- ferroelectric orthorhombic HfO₂, Ta_Hf defect, charge -2, spin 1/2, about C1 symmetry, nucleus: O with 3 Hf at 2.05 to 2.49 Å and 1 Ta at 2.10 Å, 2.1 Å from the atom with the most spin: HSE06 (remark: this charge is never the stable one; the electron may be partly the host's own) principal ¹⁷O hyperfine value (smallest in size) 3.82 MHz, principal ¹⁷O hyperfine value (middle in size) 6.15 MHz, principal ¹⁷O hyperfine value (largest in size) -9.27 MHz, core-polarization part of the isotropic ¹⁷O hyperfine coupling 2.21 MHz
- (101)-oriented alpha-cristobalite SiO₂ with 4.9 Q3 Si-OH surface sites per nm², band of the O-H stretch of OH bonded to Hf and Si (one mode per cell) at the reacting site after the step Hf-O-H* + Ti(OMe)4 → Hf-O-Ti(OMe)3* + MeOH (earlier: HfCl4 binds at O-H and loses Cl as HCl, then H2O replaces the grafted group's Cl with OH, releasing HCl (three times)), slab model with a cell area of 1.6 nm²: rev-vdW-DF2 (remark: the product may have lower forms) mean length of the stretching bonds 0.979 Å